Computed values

LAK on r2SCAN+rVV10 geometries gives 2H-MoSe2 (P63/mmc) with P on 1.56% of the Se sites (5.0×10²⁰ cm⁻³) (bulk layered crystal, periodic array of neutral dopants, at the undoped r2SCAN+rVV10 lattice, no spin-orbit coupling) (remark: not checked against measurements) a VBM spectral weight in the lowest of its split levels (minority spin) of 9 %. PBEsol on r2SCAN geometries predicts that a substitutional Os impurity at the Si site (OsSi) in TiSi₂ in Fddd, orthorhombic (remark: not checked against measurements) has a heat of solution of osmium (references: bulk Os and bulk Si) of 1.81 eV. optB88-vdW//rev-vdW-DF2 predicts that the elementary step *Al(CH₃CH(CH₂)CH₃)2Cl → *Al(CH₃CH(CH₂)CH₃)Cl + *CH₃CH(CH₂)CH₃ over the Al-terminated Ni₂Al₃ (101̄1) facet (remark: this method puts whole depositions too far uphill) has a reaction energy at infinite separation of the adsorbed species of -0.31 eV. RPBE//rev-vdW-DF2 gives the reaction Ir(cod)(Cp)* → Ir(cod)* + (Cp)* on Ir(111) precovered with 7.4 O per nm² (1.61 nm² cell, cod: 1,5-cyclooctadiene) (remark: DFT didn't follow the whole path; the reactant is unbound in this method, so this means little) a transition-state energy relative to the adsorbed reactant of 2.34 eV. ωB97X-D3(BJ) predicts that the reactant complex of the gas-phase protolysis Ir(acac)3 + CH3OH → Ir(CH3O)(acac)2 + Hacac (singlet; Hacac: acetylacetone (enol), acac: acetylacetonate) has a hydrogen–oxygen distance for the bond that the reaction forms of 1.93 angstrom and a H-O MBO (bond formed on reaction) of 0.03. PBEsol on rescaled r2SCAN geometries predicts that the Al-P complex formed by replacing two Ru atoms with one Al and one P in Ru in P6₃/mmc, hexagonal (supercell of 96 sites, relaxed pair distance 5.00 Å, unrelaxed 5.06 Å, 1 shared host neighbour) (remark: the same calculation in r2SCAN missed its lab check on indium's pairs in Cu and Ag; the interaction reaches far, so further shells and periodic images may matter) has a binding energy (positive for attraction) of 0.097 eV. r2SCAN+rVV10 predicts that the band of the O-H stretch of hydrogen-bonded OH bonded to two Al and Ru (one mode per cell) at the reacting site after the step Ru(chd)(CO)3 → Ru(chd)(CO)2* + CO (chd = 1,3-cyclohexadiene) on hydroxylated α-Al₂O₃(0001) surface with 15.3 bridging OH groups per nm² (cell area 1.4 nm²) (remark: not checked against measurements; the product may have lower forms) has an I_IR per cell (E ⊥ surface) of 15 km/mol. HSE06-D3(BJ)//r2SCAN+rVV10 gives the etch step *OH + *OH → *O + H2O(g) (H2O forming from OH and a neighbouring OH; once the site has reacted with 2 HBr) on bare NiO(100) (1.38 nm² cell) (remark: not checked against measurements; includes a rearrangement after desorption; no Hubbard U; other bonds change too) a reaction energy of the product desorption step of -0.20 eV. r2SCAN with semicore states gives an O atom (bonded to 1 In and 3 Zn at 1.88 to 2.13 Å) in a-InZnO (In:Zn = 1:1) (sample 7, generated by quenching, no defect introduced) (remark: such values missed their lab check; a learned potential made the glass) a ¹⁷O quadrupole coupling constant (C_Q) of -1.84 MHz. r2SCAN+rVV10 on r2SCAN geometries predicts that the recoil ejection of H2O from the surface of initially bare amorphous InGaZnO4, then modified (added HF: 7.7 per nm²) (kick along the outward normal to the group H2O as a whole, which has 1 O-Zn bond to the surface and whose O lies 0.65 Å below the highest atom, 1.16 nm² cell at 0 K) (remark: not checked against measurements; a learned potential made the glass) has a frozen-geometry removal energy E_rem of neutral H₂O of 1.83 eV. B3LYP-D4/C-PCM gives the second transition state in the aqueous cleavage of the Si-N bond of Si(OSiH3)3-NHSiH3 (a cluster model of silicon oxynitride) by two HF (3 further explicit waters, etchant at 1 mol/L, its parts already together, associative path; at this point: Si-N breaks) a r(Si–N_leaving) of 2.488 angstrom and a magnitude of the imaginary frequency ν‡ of 165 1/cm. r2SCAN with half a core hole gives an O atom (neighbours In at 2.16 Å (which has 6 O), In at 2.16 Å (6 O), In at 2.18 Å (6 O), In at 2.19 Å (5 O); 3.65 Å from the defect) at an O vacancy (charge +2; the missing O was bonded to 2 In and 1 Ga; nearest metals Ga at 2.1 Å, In at 2.4 Å, In at 2.4 Å, Zn at 2.9 Å and In at 3.5 Å) in amorphous mixed oxide of indium, gallium and zinc in the atomic proportions 10:1:1 (remark: such values missed their lab check; a learned potential made the glass) an O K-edge XANES onset shift (same atom, with defect minus without) of -0.25 eV and an O K-edge XAS centroid shift vs. the same atom in the defect-free structure of -0.03 eV. DFT-PBEsol gives Ar at the Σ3 (111)[11̄0] symmetric tilt grain boundary of bcc Mo (0.69 nm² per solute atom) (remark: only its sign in r2SCAN was checked against measurements) a Rice-Wang change in cleavage work per impurity atom (negative when embrittling), impurity left in place on cleavage of -4.44 eV. DFT-r2SCAN predicts that an O atom (bonded to 1 In and 3 Zn; 3.59 Å from the defect) at an O vacancy (charge +2; the missing O was bonded to 4 Zn; nearest metals Zn at 1.9 Å, Zn at 2.2 Å, Zn at 2.5 Å, Zn at 2.5 Å and Zn at 3.3 Å) in a-InZnO (In:Zn = 1:5) (remark: such values missed their lab check; a learned potential made the glass) has a ¹⁷O quadrupole coupling constant (C_Q) of -2.18 MHz and a quadrupolar asymmetry parameter η_Q of 0.89. r2SCAN on r2SCAN+rVV10 geometries predicts that an O atom (bonded to H and C, and to La of the surface; donating an H bond to O) of intact adsorbed HCOOH on hydroxylated hexagonal La2O3(0001), with 10.0 OH per nm² (coverage 0.83 per nm²) (remark: one of several forms of this termination; the surface is metastable, as it has a lower form; at best metastable, as a reacted form is lower; a bond of the surface opens) has a ground-state partial charge on O from Bader analysis of -1.26 e. PBE0-D3(BJ)//ωB97X-D3(BJ) predicts that the product complex for the gas-phase protonolysis reaction SiF₃OCH₃ + CH₃OH → SiF₂(OCH₃)₂ + HF (singlet state) (remark: not checked against measurements) has an enthalpy relative to the separated reactants at 298 K of -1.1 kJ/mol.